Computed values

Crystal & Symmetry & Case & Method & Remark & Result \\
\hline
BiSbSe2Te & #160 & V_Te^{0} center, 35-atom simulation cell, with respect to the elemental phases & revPBE+D3 & doubtful: it includes the strain energy of another functional's geometry & energy of formation 1.8 eV \\
HfSnO4 & #141 & Zr_Hf center, on 1 of 4 sublattice sites & PBEsol & - & theoretical largest eigenvalue gap in the neighborhood of the Fermi level 2.495 eV; theoretical electronic gap between occupied and empty levels 2.495 eV \\
BVS4 & #82 & (100) surface, film thickness 12.6 Å & r2SCAN & doubtful: it includes the strain energy of another functional's geometry & specific surface energy 0.3 J/m^2 \\
MoCoSi & #216 & (110) surface, film thickness 3.9 Å & PET-OMat-S (machine-learned potential) & - & specific surface energy 2.0 J/m^2 \\
MoF3 & #167 & W_Mo center, on 1 of 8 sublattice sites & PBEsol & - & total magnetic moment per cell 0.000 μB; max. atomic spin moment ms 2.302 μB \\
In3Al2P5 & #119 & - & PBEsol & - & V/N 23 Å³/atom \\
zincblende SiGe & #216 & (110) surface, H-terminated 11.8 Å slab & optB88-vdW & - & ionization potential (IP) 4.8 eV \\
TiNbO4 & Cmmm & (010) surface, 13.5 Å film & PBEsol & - & specific surface energy 0.6 J/m^2 \\
Ni3In2Bi2 & #12 & - & SevenNet-l3i5 (machine-learned potential) & - & V/N 20 Å³/atom \\
CaC2-type BaO2 & - & (001) surface, film thickness 10.4 Å & PBE & - & electron affinity (EA) 1.9 eV \\
Zn4Sn3GeO12 & #8 & - & PBEsol & doubtful: it includes the strain energy of another functional's geometry & E_form -1.4 eV/atom \\
Zn2SSe & R3m & (11-20) surface, 7.8 Å film & PBE & - & electron affinity (EA) 3.6 eV \\